r2SCAN run on SiC (silicon carbide) (F-43m), Mg on Si's site at the C core of the 90° Shockley partial, Burgers vector 1/6⟨112⟩, line along ⟨110⟩, glide plane (111), core structure: glide set, with the double-period reconstruction, one defect per 12.3 Å of line (remark: this method missed its lab check in Si) finished: binding energy to the dislocation (positive = attractive) for a mid-gap Fermi level, charge state 0 at the core and -1 in the bulk = 1.55 eV, defect–dislocation binding energy for q = 0, positive for attraction = 1.88 eV, defect–dislocation binding energy for q = -1, positive for attraction = 1.50 eV, defect–dislocation binding energy for q = -2, positive for attraction = 1.10 eV